Simulation summary

NaGaTe2 (P-4m2) was studied in DFT-HSE06, where its lattice constant a equals 4.289 Å, its lattice constant c equals 7.464 Å, its density equals 4.209 g/cm³, its mean distance to the nearest neighbour equals 2.750 Å, its shortest distance from Te to its first shell of neighbours equals 2.649 Å and its longest distance from Te to its first shell of neighbours equals 2.649 Å.
Within PET-OMat-S (machine-learned potential), USb (P63/mmc) (relaxed from the NiAs structure type) is found to have a bulk modulus of 61 GPa. Experimentally, USb (Fm-3m) has a bulk modulus of 73 GPa.
Mg4N2Se (Cmcm) was studied in DFT-r2SCAN, where its formation energy equals -0.98 eV per atom.
VNb7 (P4/mmm) was studied in DFT-PBEsol, where its calculated band gap equals 0.00 eV.
Within DFT-PBEsol, Sr3Ge2O7 (I4/mmm) (+3% [110] uniaxial strain, lateral dimensions fixed) is found to have a hole mass (harmonic mean over directions) of 1.404 m_e, an energy relative to the unstrained cell of 8.549 meV/atom and a uniaxial stress, positive in tension of 7.642 GPa.
HfGeO4 (C2/m) was studied in DFT-r2SCAN, where its density equals 6.867 g/cm³, its lattice constant a equals 11.89 Å, its lattice constant b equals 3.854 Å, its lattice constant c equals 7.145 Å, its β of the conventional cell equals 111.4 ° and its mean distance from the Hf site to its 6 nearest neighbours equals 2.077 Å.
Within DFT-HSE06, Ba2AsBr (R-3m) is found to have a formation energy of -1.84 eV per atom.
Within PET-OMat-S (machine-learned potential), TaRuCoAl9 (R3) (remark: without LO-TO splitting) is found to have a highest zone-center phonon frequency of 402 cm⁻¹.
Within TASK, CsBiSSe (R3m) ((0001)-plane biaxial strain: +1.6%) is found to have a calculated band gap of 1.86 eV.
HfNi2Al5 (I4/mmm) (-4.5% biaxial strain in the (001) plane) was studied in PBEsol+DMFT, where its calculated band gap equals 0.00 eV.
Within DFT-HSE06, MgNi2O3 (C2/c) (remark: not the ground state) is found to have a calculated band gap of 3.59 eV.
CaTaO2 (C2/m) was studied in vdW-DF-C09, where its calculated band gap equals 0.00 eV.